DFT results

HSE06 run on O vacancy with 2 H atoms added near the interface between orthorhombic Hf₀.₅Zr₀.₅O₂(100) and amorphous SiO₂, 0.6 Å into the amorphous SiO2 from interface 1 (remark: one site in one model; includes a wider rearrangement of the stack; the passivant doesn't stay bonded at the defect; not checked against measurements) finished: binding energy (positive if bound) relative to 2 free H atoms (Fermi level at the VBM of orthorhombic Hf0.5Zr0.5O2) = 10.54 eV, binding energy (positive if bound) relative to 2 free H atoms (Fermi level at mid-gap of orthorhombic Hf0.5Zr0.5O2) = 4.98 eV